Computed values

## MoNi8 (100) (I4/mmm)
DFT-r2SCAN results
workfunction: 4.68 eV

## Co8N (110) (Fm-3m)
DFT-r2SCAN results
workfunction: 4.52 eV

## Bi3In3Se8 (0001) (R-3m)
r2SCAN+rVV10 results
workfunction: 4.92 eV

## Ti4GeC3 (10-10) (P6_3/mmc)
DFT-r2SCAN results
workfunction: 3.99 eV

## Pt2Sn (111) (I4/mmm)
DFT-r2SCAN results
workfunction: 4.65 eV

## B11 TiAu (110)
DFT-r2SCAN results
workfunction: 4.56 eV

## Ti2TaC (11-3) (C2/m)
DFT-r2SCAN results
workfunction: 3.80 eV

## V6C2N (10-11) (P-31m)
DFT-r2SCAN results
workfunction: 3.16 eV

## YCdPb (10-10) (P-62m)
DFT-r2SCAN results
workfunction: 3.36 eV

## Y2GeAs (101) (Cmcm)
DFT-r2SCAN results
workfunction: 3.59 eV

## Hf5O2 (112) (C2/c)
DFT-r2SCAN results
workfunction: 3.80 eV

## TaNbB (061) (Cmcm)
r2SCAN+rVV10 results
workfunction: 4.73 eV

## MoAlB MAB phase (010) (Cmcm)
DFT-r2SCAN results
workfunction: 3.19 eV

## Hf2ZrN (10-16) (P6_3/mmc)
DFT-r2SCAN results
workfunction: 3.30 eV

## Mn3Pt7 (C2/m), (310) surface
DFT-r2SCAN results
workfunction: 4.82 eV

## Hf3ZrO (001) (P-1)
DFT-r2SCAN results
workfunction: 4.28 eV

## Er2Sc3S6 (C2/m), (10-1) surface
DFT-r2SCAN results
workfunction: 2.90 eV

## Dy2Hg3 (105) (I4/mmm)
DFT-r2SCAN results
workfunction: 3.78 eV

## Pd2In3 (01-12) (P-3m1)
r2SCAN+rVV10 results
workfunction: 4.60 eV

## Ca3ZnO (130) (Imma)
DFT-r2SCAN results
workfunction: 2.67 eV

## CsCl-type ThBi (110)
DFT-r2SCAN results
workfunction: 3.58 eV

## Fe6Zn2C (112) (P4/mmm)
DFT-r2SCAN results
workfunction: 4.82 eV

## cementite (Fe3C) (Pnma), (110) face
DFT-r2SCAN results
workfunction: 4.47 eV

## Zr5Os (C2/m), (001) surface
DFT-r2SCAN results
workfunction: 3.59 eV

## Nb2SnC MAX phase (10-12)
DFT-r2SCAN results
workfunction: 3.67 eV

## Ba4Ta25O40 (100) (P2/m)
DFT-r2SCAN results
workfunction: 2.89 eV

## Mg4Ag3 (001) (I4/mmm)
DFT-r2SCAN results
workfunction: 3.22 eV

## SnSiTe3 (0001) (P-31m)
r2SCAN+rVV10 results
workfunction: 4.91 eV

## TaGeSi (11-21) (P3_212)
DFT-r2SCAN results
workfunction: 4.39 eV

## ThSbTe (001) (P4/nmm)
r2SCAN+rVV10 results
workfunction: 3.89 eV

## TlCu4S3 (P4/mmm), (001) surface
DFT-r2SCAN results
workfunction: 3.62 eV

## LiAg3O4 (021) (Cmmm)
DFT-r2SCAN results
workfunction: 5.92 eV